{"formula": "niobium nitride/6H-SiC(000-1) stack", "xc": "r2SCAN with HSE06 band edges", "remark": "this method failed its lab check", "electron barrier [eV]": 1.01, "hole barrier [eV]": 1.90}
{"formula": "P-6m2 molybdenum phosphide (10-11) on a P-3m1 lanthanum oxide (01-11) substrate", "xc": "r2SCAN+rVV10", "remark": "this method failed a lab check: work of separation", "work of separation [J/m²]": 1.36}
{"formula": "dicalcium nitride/boron phosphide (001) stack", "xc": "r2SCAN with HSE06 band edges", "remark": "this method failed its lab check", "electron barrier [eV]": 1.07, "hole barrier [eV]": 0.87}
{"formula": "largely disordered Zn3Pt on an a-Al2O3 substrate, with 2 O/nm² at the interface", "xc": "r2SCAN with HSE06 band edges", "remark": "a learned potential made the glass; doubtful", "hole barrier [eV]": 3.957}